Simulation summary

Ti5WCo4 in P4/mmm / EAM (force field) (remark: without LO-TO splitting) / highest phonon wavenumber at q = 0 (without LO–TO splitting): 267 cm-1
Hf2Ru3Ni4 in C2/m / PET-OMat-S (machine-learned potential) (remark: without LO-TO splitting) / highest phonon wavenumber at q = 0 (without LO–TO splitting): 365 cm-1
TaMoAuAl5 in Pmm2 / PBEsol (remark: without LO-TO splitting) / highest phonon wavenumber at q = 0 (without LO–TO splitting): 375 cm-1
AgF2H in R-3m / r2SCAN (remark: without LO-TO splitting) / highest phonon wavenumber at q = 0 (without LO–TO splitting): 1449 cm-1
ordered Ga0.875Al0.125Te0.25Se0.75 in P3m1 / PET-MAD-S 1.6+D3(BJ) (machine-learned potential) (remark: without LO-TO splitting) / highest phonon wavenumber at q = 0 (without LO–TO splitting): 399 cm-1
LiMgLa2Co2Si4 in C222 / PET-OMat-S (machine-learned potential) (remark: without LO-TO splitting) / highest phonon wavenumber at q = 0 (without LO–TO splitting): 491 cm-1
TaPd2Ni in I4/mmm / HISS (remark: without LO-TO splitting) / highest phonon wavenumber at q = 0 (without LO–TO splitting): 253 cm-1
C18H16N2O4 in P-1, at 3 GPa / PET-OMat-S+D3(BJ) (machine-learned potential) (remark: without LO-TO splitting) / highest phonon wavenumber at q = 0 (without LO–TO splitting): 3203 cm-1
Sc4IrCo in P4/mmm / MACE-MPA-0 (machine-learned potential) (remark: without LO-TO splitting) / highest phonon wavenumber at q = 0 (without LO–TO splitting): 230 cm-1
Zr2PtPd3Si4 in P-4m2 / PET-OMat-S (machine-learned potential) (remark: without LO-TO splitting) / highest phonon wavenumber at q = 0 (without LO–TO splitting): 421 cm-1
C4H4GaI3N2 in P-1, at 6 GPa / rVV10 (remark: without LO-TO splitting) / highest phonon wavenumber at q = 0 (without LO–TO splitting): 3146 cm-1
MgPb3S3Se in R3m / PET-MAD-S 1.6 (machine-learned potential) (remark: without LO-TO splitting) / highest phonon wavenumber at q = 0 (without LO–TO splitting): 287 cm-1
C7H8O2Te in P-1 / MACE-MPA-0+D3(BJ) (machine-learned potential) (remark: doubtful: it relaxed to a cell whose proportions differ from the given one's by over 8%; without LO-TO splitting) / highest phonon wavenumber at q = 0 (without LO–TO splitting): 3163 cm-1
Cu2N2C2SO in Pm / rev-vdW-DF2 (remark: without LO-TO splitting) / highest phonon wavenumber at q = 0 (without LO–TO splitting): 2200 cm-1
La3PdNi2 in P4/mmm / MACE-MPA-0 (machine-learned potential) (remark: without LO-TO splitting) / highest phonon wavenumber at q = 0 (without LO–TO splitting): 92 cm-1
RhCo3Ag in R3m / MACE-MPA-0 (machine-learned potential) (remark: without LO-TO splitting) / highest phonon wavenumber at q = 0 (without LO–TO splitting): 224 cm-1
CsBe4Sb3 in P4/mmm / MACE-MPA-0 (machine-learned potential) (remark: without LO-TO splitting) / highest phonon wavenumber at q = 0 (without LO–TO splitting): 426 cm-1
CdMnSe2 in R3m / PBEsol (remark: not the ground state; without LO-TO splitting) / highest phonon wavenumber at q = 0 (without LO–TO splitting): 215 cm-1
rock-salt YN in Fm-3m, +1.6% biaxial strain in the (110) plane / PBEsol (remark: without LO-TO splitting) / highest phonon wavenumber at q = 0 (without LO–TO splitting): 195 cm-1
ordered Hg0.375Zn0.625S0.75Se0.25 in P3m1 / MACE-MPA-0 (machine-learned potential) (remark: without LO-TO splitting) / highest phonon wavenumber at q = 0 (without LO–TO splitting): 297 cm-1
WAl2OF5 in I4mm / PET-OMat-S (machine-learned potential) (remark: without LO-TO splitting) / highest phonon wavenumber at q = 0 (without LO–TO splitting): 880 cm-1
Zn2PbSe4 in I-42m / PBEsol (remark: without LO-TO splitting) / highest phonon wavenumber at q = 0 (without LO–TO splitting): 216 cm-1
CoNi3Se4 in P-43m / LDA (remark: without LO-TO splitting) / highest phonon wavenumber at q = 0 (without LO–TO splitting): 298 cm-1
Ba5Hf4Se13 in I4/mmm / MACE-MPA-0 (machine-learned potential) (remark: without LO-TO splitting) / highest phonon wavenumber at q = 0 (without LO–TO splitting): 213 cm-1
Cs2KHS2O8 in C2/m / MACE-MPA-0 (machine-learned potential) (remark: without LO-TO splitting) / highest phonon wavenumber at q = 0 (without LO–TO splitting): 1538 cm-1
CrRu5 in P-62m / PET-OMat-S (machine-learned potential) (remark: without LO-TO splitting) / highest phonon wavenumber at q = 0 (without LO–TO splitting): 254 cm-1
PtPdGeSi in P4mm / MACE-MPA-0 (machine-learned potential) (remark: without LO-TO splitting) / highest phonon wavenumber at q = 0 (without LO–TO splitting): 290 cm-1
Pd9Ni2Au in P4/mmm / EAM (force field) (remark: without LO-TO splitting) / highest phonon wavenumber at q = 0 (without LO–TO splitting): 220 cm-1
tetragonal CHN, at 0.5 GPa / HSE06+D3 (remark: without LO-TO splitting) / highest phonon wavenumber at q = 0 (without LO–TO splitting): 3206 cm-1
C18H10Cl2N2O4 in P21/c / PET-MAD-S 1.6+D3(BJ) (machine-learned potential) (remark: without LO-TO splitting) / highest phonon wavenumber at q = 0 (without LO–TO splitting): 3219 cm-1
YNb2Al4 in I4/mmm / HSEsol (remark: without LO-TO splitting) / highest phonon wavenumber at q = 0 (without LO–TO splitting): 393 cm-1
Sc3Ru2Ga in P4/mmm / PBEsol (remark: without LO-TO splitting) / highest phonon wavenumber at q = 0 (without LO–TO splitting): 316 cm-1